DFT results

We ran HSE06 on an O vacancy with added NH near the a-Al₂O₃/a-SiO₂ interface (at a depth of 1.2 Å in amorphous Al₂O₃ from interface 1) (remark: one site in one model; a metastable level; the passivant doesn't stay bonded at the defect; this method missed its lab check) and found that its transition level above valence band of amorphous Al2O3 (+2/+1) is 1.40 eV and its transition level above valence band of amorphous Al2O3 (+1/0) is 1.17 eV.